Calculated properties

## wurtzite GaN, F interstitial defect next to a substitutional Ca impurity at the Ga site (Fᵢ–Ca_Ga), charge -1, C1 symmetry, local vibrational mode: the 8th highest of 9, in a phonon gap
r²SCAN results
remark: its lab check passed, but had no case like this
harmonic vibrational wavenumber: 392 cm-1

## α-cristobalite SiO₂(101) with a single-silanol density of 4.9 nm⁻², band of the Si-O stretch of OH bonded to Si (the lower in wavenumber of 2 such; one mode per cell) at the reacting site after the step Mg-O-H* + Hf(NMe2)4 → Mg-O-Hf(NMe2)3* + HNMe2 (earlier: MgCp2 binds at O-H and loses Cp as CpH, then H2O replaces the grafted group's Cp with OH, releasing CpH), 1.6 nm² surface cell
r²SCAN+rVV10 results
remark: such values missed their lab check in r2SCAN+rVV10; the product may have lower forms
ω_harm: 916 cm-1
harmonic band position after H → D exchange: 920 cm-1

## pristine Ru(0001) slab, band of the symmetric Ru-C stretch of CH2 bonded to three Ru (one mode per cell) at the reacting site after the step Me* → CH2* + H* (earlier: Me is adsorbed alone), 1.0 nm² surface cell
rev-vdW-DF2 results
remark: such values missed their lab check in r2SCAN+rVV10; the product may have lower forms
ω_harm: 540 cm-1

## pristine Ta(110) slab, band of the C-H stretch of CH bonded to two C and Ru (5 modes per cell) at the reacting site after the step RuCp2 → Ru(C5H5)* + C5H5*, 1.2 nm² surface cell
rev-vdW-DF2 results
remark: such values missed their lab check in r2SCAN+rVV10; the product may have lower forms
intensity-weighted average harmonic wavenumber: 3149 cm-1

## Mo(110), with half a layer of O in threefold hollows (2×1), band of the skeletal bend at N bonded to two C and two Mo (mixed with the symmetric Mo-N stretch of N bonded to two C and two Mo; rock of CH3 bonded to N; the higher in wavenumber of 2 such; one mode per cell) at the reacting site after the step SiMe3(NMe2) → SiMe3* + NMe2*, 1.1 nm² cell
r²SCAN+rVV10 results
remark: such values missed their lab check in r2SCAN+rVV10; the product may have lower forms
ω_harm: 538 cm-1
harmonic band position after H → D exchange: 461 cm-1

## 3C-CSi in F4̄3m, #216, H interstitial defect next to a substitutional N impurity at the C site (Hᵢ–N_C), 3C polytype, charge 0, C2v symmetry, local vibrational mode: the 2nd highest of 4
r²SCAN results
harmonic vibrational wavenumber: 1457 cm-1
harmonic LVM frequency ω after D-for-H substitution at the defect: 1068 cm-1
harmonic wavenumber after ¹⁴N → ¹⁵N isotopic substitution at the defect N atom: 1455 cm-1

## amorphous Si₃N₄ with 4.3 NH₂/nm² and 4.3 NH/nm², band of the rock of NH2 bonded to Si (the higher in wavenumber of 2 such; one mode per cell) at the reacting site before the step N-H* + SiMe3(NMe2) → N-SiMe3* + HNMe2, 1.2 nm² surface cell
r²SCAN+rVV10 results
remark: such values missed their lab check in r2SCAN+rVV10; one small patch, and a learned potential made the glass
ω_harm: 948 cm-1
harmonic band position after H → D exchange: 728 cm-1

## H-terminated Si(110) (apart from the reaction site), band of the rock of CH3 bonded to Ga (mixed with the rock of CH3 bonded to Si; the highest in wavenumber of 3 such; one mode per cell) at the reacting site after the step Ga(CH3)3(g) → Ga(CH3)2* + CH3* (at two bonded surface atoms (bare Si and bare Si)), 1.3 nm² surface cell
rev-vdW-DF2 results
remark: the product may have lower forms
ω_harm: 757 cm-1

## HfO₂(001) (monoclinic, hydroxylated, 7.6 bridging OH/nm²), band of the antisymmetric Hf-O stretch of O bonded to three Hf (the 2nd highest in wavenumber of 3 such; one mode per cell) at the reacting site after the step O-H* + O-HfCl3* → (O)2HfCl2* + HCl (earlier: HfCl4 binds at O-H and loses Cl as HCl; one surface proton had also moved), 1.1 nm² surface cell
r²SCAN+rVV10 results
remark: such values missed their lab check in r2SCAN+rVV10; the product may have lower forms
ω_harm: 642 cm-1

## hydroxylated alpha-Al₂O₃ (11̄02) carrying 4.1 × 10¹⁴ terminal and 4.1 × 10¹⁴ bridging OH per cm², band of the bend of OH bonded to three Al (the highest in wavenumber of 4 such; 2 modes per cell) at the reacting site after the step O-H* + SiMe3(NMe2) → O-SiMe3* + HNMe2, 1.2 nm² surface cell
GGA-PBEsol results
remark: such values missed their lab check in r2SCAN+rVV10; the product may have lower forms
intensity-weighted average harmonic wavenumber: 1257 cm-1

## amorphous InGaZnO4 with 6.9 OH per nm², band of the rock of CH3 bonded to Sn (the lower in wavenumber of 2 such; 2 modes per cell) at the reacting site after the step O-SnMe3* + H2O → O-SnMe2(OH)* + CH4 (earlier: SnMe4 binds at O-H and loses Me as CH4), 1.2 nm² cell
r²SCAN+rVV10 results
remark: such values missed their lab check in r2SCAN+rVV10; one small patch, and a learned potential made the glass; the product may have lower forms
intensity-weighted average harmonic wavenumber: 748 cm-1
harmonic band position after H → D exchange: 561 cm-1

## wurtzite AlN in P63mc, B on Al's site next to Y on Al's site, charge 0, Cs symmetry, local vibrational mode: the 3rd highest of 3, mostly of atoms other than the defect's B, in a phonon gap
r²SCAN results
remark: its lab check passed, but had no case like this
harmonic vibrational wavenumber: 607 cm-1

## zinc-blende GaAs in F-43m, C on As's site next to Ga on As's site, charge -1, Cs symmetry, local vibrational mode: the 2nd highest of 3
r²SCAN results
remark: the structure may be metastable in r2SCAN; a nearby empty level may soften the modes too much; may depend on the cell's size and k-points
harmonic vibrational wavenumber: 564 cm-1
ω_harm (¹²C → ¹³C at the defect's C): 543 cm-1

## cubic O₃Y₂ in Ia3̄, #206, O self-interstitial next to a substitutional Zr impurity at the Y site (Oᵢ–Zr_Y), charge -2, C1 symmetry, local vibrational mode: the highest of 2, mainly a stretch of Zr-O
RPBE at r²SCAN's lattice results
remark: its lab check passed, but had no case like this
harmonic vibrational wavenumber: 663 cm-1